Calculated properties

Crystal  Space group  Theory  Remark  Result
rhombohedral Y2PtAl3  R-3m, #166  HSEsol  -  average DOS within approximately ±0.2 eV of the Fermi level 0.485 states/eV per atom
orthorhombic InGa2Zn  Pmmm, #47  DFT-HSE06  doubtful: the k-mesh, or the interpolation on it, may be too coarse  average DOS within approximately ±0.2 eV of the Fermi level 0.326 states/eV per atom; ⟨vF⟩ 10.76 10⁵ m/s
Sc4RuIr3  I4/mmm  vdW-DF  -  average DOS within approximately ±0.2 eV of the Fermi level 0.310 states/eV per atom
hexagonal Ti4AgInN2  P-6m2, #187  HSEsol  -  average DOS within approximately ±0.2 eV of the Fermi level 0.392 states/eV per atom
rhombohedral Ga3AlAs3N  R3m, #160  DFT-HSE06  -  average DOS within approximately ±0.2 eV of the Fermi level 0.042 states/eV per atom
trigonal HfMoS2Te2  P-3m1, #164  rVV10  -  average DOS within approximately ±0.2 eV of the Fermi level 0.555 states/eV per atom; spin polarization P close to the Fermi level 64.25 %; highest spin magnetic moment among all atomic sites 1.794 μB
Ag5Al  P-62m  DFT-PBEsol  -  average DOS within approximately ±0.2 eV of the Fermi level 0.278 states/eV per atom; ħω_p (directional average) 7.527 eV; basal-plane Drude plasma energy ħω_p 6.990 eV; c-axis unscreened plasma energy 8.500 eV; direction-averaged resistivity scaling figure of merit (ρ0λ) 10.48 10⁻¹⁶ Ω m²; (ρλ)_ab 11.70 10⁻¹⁶ Ω m²
orthorhombic RhGe2  Pnnm, #58  optPBE-vdW  -  average DOS within approximately ±0.2 eV of the Fermi level 0.408 states/eV per atom